Calculated properties

Calculations on Rb$_2$CaH$_4$ (I4/mmm, no. 139) with DD-RSH-CAM with spin-orbit coupling yield an offset of the lowest direct gap above the band gap calculated with DD-RSH-CAM of 0.00 eV. Calculations on CdCN2 (R-3m) with DD-RSH-CAM with spin-orbit coupling yield an offset of the lowest direct gap above the band gap calculated with DD-RSH-CAM of 0.02 eV. Calculations on Ca$_3$BiBr$_3$ (Pm-3m, no. 221) with DD-RSH-CAM with spin-orbit coupling yield an offset of the lowest direct gap above the band gap calculated with DD-RSH-CAM of 0.00 eV. Calculations on Cs2NbO3F (Cm) with DD-RSH-CAM with spin-orbit coupling yield an offset of the lowest direct gap above the band gap calculated with DD-RSH-CAM of 1.04 eV. Calculations on ordered CaSe$_{0.5}$S$_{0.5}$ (R-3m, no. 166) with DD-RSH-CAM with spin-orbit coupling yield an offset of the lowest direct gap above the band gap calculated with DD-RSH-CAM of 0.97 eV. Calculations on Na$_5$SbS$_4$I$_2$ (Amm2, no. 38) with DD-RSH-CAM with spin-orbit coupling yield an offset of the lowest direct gap above the band gap calculated with DD-RSH-CAM of 0.16 eV. Calculations on gallium(III) arsenide with DD-RSH-CAM with spin-orbit coupling yield an offset of the lowest direct gap above the band gap calculated with DD-RSH-CAM of 0.00 eV. Calculations on alpha-vanadia with DD-RSH-CAM yield an offset of the lowest direct gap above the band gap calculated with DD-RSH-CAM of 0.32 eV. With DD-RSH-CAM with spin-orbit coupling, we obtain for lead cyanamide (C2/m, no. 12) an offset of the lowest direct gap above the band gap calculated with DD-RSH-CAM of 0.20 eV. With DD-RSH-CAM with spin-orbit coupling, we obtain for Li$_4$AgCl$_5$ (I4/mmm, no. 139) an offset of the lowest direct gap above the band gap calculated with DD-RSH-CAM of 1.95 eV. With DD-RSH-CAM with spin-orbit coupling, we obtain for BaAg$_2$Te$_2$ (Pnma, no. 62) an offset of the lowest direct gap above the band gap calculated with DD-RSH-CAM of 0.00 eV. With DD-RSH-CAM with spin-orbit coupling, we obtain for sodium stannite (C2/c, no. 15) an offset of the lowest direct gap above the band gap calculated with DD-RSH-CAM of 0.31 eV. With DD-RSH-CAM with spin-orbit coupling, we obtain for defect chalcopyrite mercury thiogallate an offset of the lowest direct gap above the band gap calculated with DD-RSH-CAM of 0.00 eV. With DD-RSH-CAM with spin-orbit coupling, we obtain for Pb$_2$IF$_3$ (P4/nmm, no. 129) an offset of the lowest direct gap above the band gap calculated with DD-RSH-CAM of 0.00 eV. Calculations on NaAsSe2 (Cc) with DD-RSH-CAM with spin-orbit coupling yield an offset of the lowest direct gap above the band gap calculated with DD-RSH-CAM of 0.03 eV. With DD-RSH-CAM with spin-orbit coupling, we obtain for Hg$_2$WTe$_2$O$_8$ (P-1, no. 2) an offset of the lowest direct gap above the band gap calculated with DD-RSH-CAM of 0.00 eV. With DD-RSH-CAM with spin-orbit coupling, we obtain for ordered InI$_{0.5}$Br$_{0.5}$ (Pmma, no. 51) an offset of the lowest direct gap above the band gap calculated with DD-RSH-CAM of 0.12 eV. With DD-RSH-CAM with spin-orbit coupling, we obtain for Ba$_2$Sr$_2$Ti$_3$GeO$_{12}$ (R-3m, no. 166) an offset of the lowest direct gap above the band gap calculated with DD-RSH-CAM of 0.00 eV. Calculations on Tl$_2$Hg$_3$S$_4$ (C2/c, no. 15) with DD-RSH-CAM with spin-orbit coupling yield an offset of the lowest direct gap above the band gap calculated with DD-RSH-CAM of 0.02 eV. Calculations on SrGa$_2$AsH$_2$ (P1, no. 1) with DD-RSH-CAM with spin-orbit coupling yield an offset of the lowest direct gap above the band gap calculated with DD-RSH-CAM of 0.01 eV. Calculations on BaZnPF (P4/nmm, no. 129) with DD-RSH-CAM with spin-orbit coupling yield an offset of the lowest direct gap above the band gap calculated with DD-RSH-CAM of 0.00 eV. With DD-RSH-CAM with spin-orbit coupling, we obtain for TlAgSe (P4/nmm, no. 129) an offset of the lowest direct gap above the band gap calculated with DD-RSH-CAM of 0.43 eV. Calculations on ordered CsI$_{2.5}$Br$_{0.5}$ (Cm, no. 8) with DD-RSH-CAM with spin-orbit coupling yield an offset of the lowest direct gap above the band gap calculated with DD-RSH-CAM of 0.01 eV. With DD-RSH-CAM with spin-orbit coupling, we obtain for rubidium hexaiodotellurate (Fm-3m, no. 225) an offset of the lowest direct gap above the band gap calculated with DD-RSH-CAM of 0.30 eV. With DD-RSH-CAM with spin-orbit coupling, we obtain for CsNaCdSe$_2$ (I-4m2, no. 119) an offset of the lowest direct gap above the band gap calculated with DD-RSH-CAM of 0.00 eV. With DD-RSH-CAM with spin-orbit coupling, we obtain for InAlS$_3$ (Cc, no. 9) an offset of the lowest direct gap above the band gap calculated with DD-RSH-CAM of 0.00 eV. Calculations on Na$_5$PS$_4$Cl$_2$ (Amm2, no. 38) with DD-RSH-CAM yield an offset of the lowest direct gap above the band gap calculated with DD-RSH-CAM of 0.03 eV. Calculations on Ra$_2$LuSbO$_6$ (Fm-3m, no. 225) with DD-RSH-CAM with spin-orbit coupling yield an offset of the lowest direct gap above the band gap calculated with DD-RSH-CAM of 0.00 eV. Calculations on ScSI (Pmmn, no. 59) with DD-RSH-CAM with spin-orbit coupling yield an offset of the lowest direct gap above the band gap calculated with DD-RSH-CAM of 0.13 eV. With DD-RSH-CAM with spin-orbit coupling, we obtain for GeAs2 (Pnma) an offset of the lowest direct gap above the band gap calculated with DD-RSH-CAM of 0.32 eV. With DD-RSH-CAM with spin-orbit coupling, we obtain for rock-salt cesium fluoride (Fm-3m, no. 225) an offset of the lowest direct gap above the band gap calculated with DD-RSH-CAM of 0.08 eV. Calculations on GaAlCl6 (P312) with DD-RSH-CAM with spin-orbit coupling yield an offset of the lowest direct gap above the band gap calculated with DD-RSH-CAM of 0.04 eV.